Simulation summary

Q: What does PBEsol give for Ca3MgSe4 (Imm2) (remark: doubtful: the cell and its end members may not have kept one structure)?
A: The mixing energy relative to MgSe and CaSe in the P63mc structure is 29.95 meV per atom.

Q: What does r2SCAN give for CaMgSe2 (C2/m) (remark: doubtful: the cell and its end members may not have kept one structure)?
A: The mixing energy relative to MgSe and CaSe in the P63mc structure is 47.97 meV per atom.